Simulation summary

According to DFT (PBEsol), BaCaZr2O6 (space group P4/mmm, tetragonal) (remark: without LO-TO splitting) has a highest-frequency Γ mode without LO–TO splitting of 790 cm^-1.